Calculated properties

Crystal & Symmetry & Case & Method & Remark & Result \\
\hline
CsAu(NH$_{3}$) & C2/c & electrons & HSE06 with spin–orbit coupling & - & thermoelectric power at 600 K and a carrier density of 1e+18 cm⁻³ -621 μV K⁻¹; thermoelectric power at 600 K and a carrier density of 1e+19 cm⁻³ -423 μV K⁻¹; thermoelectric power at 600 K and a carrier density of 1e+20 cm⁻³ -231 μV K⁻¹; thermoelectric power at 600 K and a carrier density of 1e+21 cm⁻³ -69 μV K⁻¹ \\
LaY$_{2}$Ni$_{4}$Al$_{2}$ & C2/m & - & DFT (r2SCAN) & - & energy below which phonons contribute half of the electrical resistivity at 77 K 13 meV \\
hafnium oxyphosphate & Cmce & - & DFT (r2SCAN) & without LO-TO splitting & highest Γ-point phonon frequency 1301 1/cm \\
calcium tellurate & Pbcn & temperature: 300 K & DFT (r2SCAN) & - & cubic anharmonic force as a percentage of the harmonic force at classical thermal displacements 13; percentage of the inverse lifetime of heat-carrying phonons due to four-phonon collisions 4; 100 × κ$_{C}$/(κ$_{P}$ + κ$_{C}$) 5 \\
NaVSe2 & R-3m & - & DFT (r2SCAN) & - & formation energy -1.15 eV per atom \\
TlTbSe2 & R-3m & - & r2SCAN with spin–orbit coupling & - & thermopower S (undoped, a direction, 900 K) 116 μV K⁻¹; undoped c-axis Seebeck coefficient at 900 K 704 μV K⁻¹ \\
Nb$_{3}$Ru$_{5}$B$_{2}$ & P4/mbm & - & r2SCAN with spin–orbit coupling & The undoped crystal's own electrons and holes change the coefficient by 10 μV/K or more up to 10²¹ per cm³ at 300 K, up to 10²¹ at 600 K and up to 10²¹ at 900 K, and the second set's often at heavier doping and lower temperature too. Those values hang on the overlap, and on giving electrons and holes the same relaxation time. r2SCAN can close a real gap & intrinsic charge-carrier density (n$_{i}$, 300 K) 5.6e+21 per cm³; intrinsic charge-carrier density (n$_{i}$, 600 K) 5.7e+21 per cm³; intrinsic charge-carrier density (n$_{i}$, 900 K) 5.8e+21 per cm³ \\
CsAs$_{3}$O$_{8}$ & C2/c & electrons & HSE06 with spin–orbit coupling & - & thermoelectric power at 300 K and a carrier density of 1e+18 cm⁻³ -401 μV K⁻¹; thermoelectric power at 300 K and a carrier density of 1e+19 cm⁻³ -211 μV K⁻¹; thermoelectric power at 300 K and a carrier density of 1e+20 cm⁻³ -67 μV K⁻¹ \\
Sr$_{2}$TmRuO$_{6}$ & P2$_{1}$/c & temperature: 600 K & DFT (r2SCAN) & - & cubic anharmonic force as a percentage of the harmonic force at classical thermal displacements 21; percentage of the inverse lifetime of heat-carrying phonons due to four-phonon collisions 17; 100 × κ$_{C}$/(κ$_{P}$ + κ$_{C}$) 29 \\
Ba$_{4}$Sb$_{2}$O & I4mm & - & r2SCAN+rVV10 and r2SCAN & - & longitudinal e$_{max}$ 0.74 C/m²; largest longitudinal piezoelectric modulus d 17.0 pC/N; largest shear piezoelectric strain coefficient 15.6 pC/N; absolute hydrostatic piezoelectric constant d$_{h}$ 7.2 pC/N; maximum longitudinal g coefficient 97.1 mV m/N; largest squared electromechanical coupling coefficient for thickness vibration 5.7 % \\
3R-zirconium(II) chloride & - & temperature: 300 K & r2SCAN+rVV10 & - & median speed of heat-carrying phonons along the highest-κ direction 2.8 km s⁻¹; median lifetime of heat-carrying phonons along the direction of highest thermal conductivity 18 ps \\
ScTi$_{2}$N$_{3}$ & Immm & - & DFT (r2SCAN) & - & max. phonon frequency 654 1/cm; DOS-weighted average phonon frequency ω$_{av}$ 394 1/cm; Debye temperature θ$_{D}$ from the average phonon frequency 757 K; maximum phonon gap 28 1/cm; phonon zero-point energy E$_{ZP}$ 73.3 meV atom⁻¹; specific heat capacity at constant volume c$_{V}$ (T = 298 K) 0.602 J/g·K \\